First-principles data

r²SCAN gives the gold indium antimonide Au$_{2}$InSb (P$\bar{6}$m2) a ΔE$_{f}$ of -0.17 eV/atom.
r²SCAN gives Ti5SiSb2 (I4/mcm) a ΔE$_{f}$ of -0.70 eV/atom.
r2SCAN+rVV10 gives Nd(HSeO$_{3}$)(SeO$_{3}$)·2H$_{2}$O (P2$_{1}$2$_{1}$2$_{1}$) a ΔE$_{f}$ of -1.48 eV/atom.
r2SCAN+rVV10 predicts that the cesium plutonium bromide Cs$_{3}$Pu$_{4}$Br$_{12}$ (Immm) has a ΔE$_{f}$ of -1.92 eV/atom.
r²SCAN predicts that TlPd(SO$_{4}$)$_{2}$ (P$\bar{1}$) has a ΔE$_{f}$ of -1.18 eV/atom.
r2SCAN+rVV10 gives the copper aluminum telluride Cu$_{2}$AlTe$_{3}$ (Cc) a ΔE$_{f}$ of -0.28 eV/atom.
r²SCAN predicts that intermetallic La$_{6}$Ag$_{5}$Zn (Immm) has a ΔE$_{f}$ of -0.27 eV/atom.
r²SCAN predicts that the calcium palladium germanide CaPd$_{3}$Ge$_{2}$ (C2/m) has a ΔE$_{f}$ of -0.71 eV/atom.
r2SCAN+rVV10 predicts that Rb4InNp3S8 (R-3m) has a ΔE$_{f}$ of -1.70 eV/atom.
r2SCAN+U gives CuMg2IrO6 (P21/c) a ΔE$_{f}$ of -1.68 eV/atom.
r²SCAN predicts that intermetallic LaMg$_{10}$Zn$_{2}$ (Fmmm) has a ΔE$_{f}$ of -0.11 eV/atom.
r²SCAN predicts that intermetallic MgTa$_{2}$Ni$_{9}$ (P4/mmm) has a ΔE$_{f}$ of -0.27 eV/atom.
r2SCAN+rVV10 gives the francium thallium chloride Fr$_{2}$TlCl$_{3}$ (R$\bar{3}$c) a ΔE$_{f}$ of -1.83 eV/atom.
r2SCAN+rVV10 gives Fr3KCl4 (Cmmm) a ΔE$_{f}$ of -2.21 eV/atom.
r²SCAN gives LaNi$_{2}$SiH (Cmcm) a ΔE$_{f}$ of -0.66 eV/atom.
r2SCAN+rVV10 gives C$_{12}$H$_{10}$CuN$_{2}$O$_{8}$ (P$\bar{1}$) a ΔE$_{f}$ of -0.54 eV/atom.